HSE12s gives ZrV₃P₂ [I4mm] a DOS within ~0.2 eV of EF of 0.479 states/eV per atom.

TM predicts that Ti₂PtSi₂ [Immm] has an enthalpy of formation of -0.93 eV/atom.

DFT-r2SCAN gives Sc₂GaN₃ [P-3m1] (+0.5% biaxial strain in the (0001) plane) a theoretical Eg^dir of 2.418 eV.

DFT (LDA) gives GaN (+3% biaxial strain in the (11-20) plane, other dimensions held) a theoretical Eg^dir of 1.425 eV. When unstrained GaN (hexagonal, P63mc) is measured, the band gap is 3.45 eV.

DFT-PBEsol gives Zr₂RuSi₂ [P4/mbm] (remark: without LO-TO splitting) a highest Γ-point phonon frequency of 449 cm^-1.

PET-OMAD-S (machine-learned potential) gives SnPbGe₄ [Imm2] (+2.25% shear strain between [010] and [100]) a softest optical mode frequency at q = 0 (negative if unstable) of 32.93 cm^-1.

DFT-HSE06 predicts that In₂AlN₃ [P3m1] (-1.5% uniaxial strain along [0001]) has a theoretical Eg^dir of 1.452 eV.

PET-MAD-S 1.6 (machine-learned potential) gives infinite-layer CaCuO₂ an average volume per atom of 11.6 Å3/atom.

DFT-HSE06 predicts that Ba₂SbAsO₇ [Imma] (remark: doubtful: it includes the strain energy of another functional's geometry) has an energy of mixing ΔE_mix (reference states: Ba₂Sb₂O₇ and Ba₂As₂O₇, both in space group Imma) of -30.85 meV atom⁻¹.

DFT-r2SCAN gives CaSnO₂S [P4mm] an effective mass of electrons of 0.20 m0.

DFT (LDA) gives YCd₂SbO₆ [R3] (+2.25% shear strain between [0001] and [11-20]) a theoretical Eg^dir of 1.804 eV.

SevenNet-0 (machine-learned potential) predicts that SrCd₂O₃ [Immm] (remark: without LO-TO splitting) has a highest Γ-point phonon frequency of 502 cm^-1.